Calculated properties

[GGA-PBE] CdAl2Te4 (I41/amd), Ga substituting for Cd, 1 in 4: ΔE_sub = 0.6 eV
[SevenNet-l3i5 (machine-learned potential)] CGeSi6 (P3m1), As-for-Ge substitution (AsGe), 1 out of 4: ΔE_sub = 0.1 eV
[GGA-PBEsol] vaesite (NiS2), P-for-S substitution (PS), 1 out of 16: ΔE_sub = -0.2 eV
[MACE-MPA-0 (machine-learned potential)] Co3Ni2Si10 (P-1), Cu-for-Ni substitution (CuNi), 1 out of 4: ΔE_sub = 2.0 eV
[DFT-LDA] ScCuSTe (Pmm2), Pb-for-Sc substitution (PbSc), 1 out of 8 (remark: doubtful: it includes the strain energy of another functional's geometry): ΔE_sub = 4.5 eV
[PET-OMAD-S (machine-learned potential)] A15 Ta3Sb, Si-for-Sb substitution (SiSb), 1 out of 8: ΔE_sub = -0.7 eV
[GGA-PBE] ScGaAl2O6 (R3), Sn-for-Ga substitution (SnGa), 1 out of 4 (remark: doubtful: it includes the strain energy of another functional's geometry): ΔE_sub = 2.9 eV
[r²SCAN] Ga5BP6 (P3m1), C substituting for P (site 3 of 6), 1 in 18: ΔE_sub = 2.2 eV